First-principles data

formula	case	functional	remark	result
thermal ALD of Mo on Mo(110) from Mo(PhEt)2, then H2O	doses: 10 Pa for 2 s then 100 Pa for 10 s, with 5 s purges, PhEt: ethylbenzene	a mean-field microkinetic model on rev-vdW-DF2 (worse than guessing on published processes)	this model missed its lab check; the model has no sink for the precursor's carbon, so any that stays limits growth; saturation is unsure, as dense layers rebuild the surface; no growth of Mo, with solid MoC favoured; that may be false, as this functional puts deposition too far uphill	net GPC (Mo, 300 °C) 0.0058 atoms/nm²
thermally activated (plasma-free) ALD of Mo$_3$Si on Mo$_3$Si(110) with Si termination, half-cycles in the order MoOCl$_4$, Si$_3$H$_8$	doses: 10 Pa for 2 s then 100 Pa for 10 s, with 5 s purges	a mean-field microkinetic model on r2SCAN+rVV10//rev-vdW-DF2 (worse than guessing on published processes)	this model missed its lab check; some by-products' volatility is assumed; saturation is unsure, as dense layers rebuild the surface; no growth of Mo3Si, with solid SiO2 favoured; that may be false, as this functional puts deposition too far uphill; the amount may depend on the film's assumed reach	net GPC (Mo, 200 °C) 0.00 atoms/nm²; net GPC (Si, 200 °C) 0.00 atoms/nm²; net GPC (Mo, 300 °C) 0.00 atoms/nm²; net GPC (Si, 300 °C) 0.00 atoms/nm²
thermal ALD of MoSi$_2$ on Si-terminated tetragonal MoSi$_2$(112) using MoF$_6$ and then Si$_3$H$_8$	doses: 10 Pa for 2 s then 100 Pa for 10 s, with 5 s purges	a mean-field microkinetic model on rev-vdW-DF2 (worse than guessing on published processes)	this model missed its lab check; some by-products' volatility is assumed; saturation is unsure, as dense layers rebuild the surface; self-limited growth; the amount may depend on the film's assumed reach	net GPC (Mo, 300 °C) 3.5 atoms/nm²; net GPC (Si, 300 °C) 7.0 atoms/nm²; net GPC (Mo, 400 °C) 4.1 atoms/nm²; net GPC (Si, 400 °C) 8.3 atoms/nm²